DFT results

formula, symmetry, case, method, result
GdCdAsO, No. 129, "biaxially strained by -2.4% in the (001) plane, cell otherwise fixed", PET-OMat-S (machine-learned potential), strain energy 13.22 meV atom⁻¹; average in-plane stress (σxx + σyy)/2 (tensile > 0) -4.769 GPa
Co3Ni3Cu2, No. 31, under +0.75% shear between [010] and [100], MACE-MPA-0 (machine-learned potential), strain energy 0.128 meV atom⁻¹; shearing stress 0.492 GPa
B2PAs, No. 156, under biaxial strain of -1.2% in the (0001) plane, GGA-PBEsol, strain energy 5.040 meV atom⁻¹; average in-plane stress (σxx + σyy)/2 (tensile > 0) -5.392 GPa
β-PbO2, P42/mnm, +2% biaxial strain in the (001) plane, WC, strain energy 5.167 meV atom⁻¹; average in-plane stress (σxx + σyy)/2 (tensile > 0) 2.937 GPa
AgZnTe2, No. 122, +1.5% axial strain in the [110] direction, PET-OMat-S (machine-learned potential), strain energy 0.601 meV atom⁻¹; uniaxial stress (tension positive) 0.469 GPa
MgZn2O3, No. 119, under biaxial strain of +1% in the (110) plane, LDA, strain energy 0.708 meV atom⁻¹; average in-plane stress (σxx + σyy)/2 (tensile > 0) 0.961 GPa
Zr4N3, R3m, +1.6% biaxial strain in the (0001) plane, r²SCAN, strain energy 8.171 meV atom⁻¹; average in-plane stress (σxx + σyy)/2 (tensile > 0) 5.887 GPa
bismuth sulfide, No. 56, under biaxial strain of +2.4% in the (001) plane, GGA-PBEsol, strain energy 5.872 meV atom⁻¹; average in-plane stress (σxx + σyy)/2 (tensile > 0) 1.383 GPa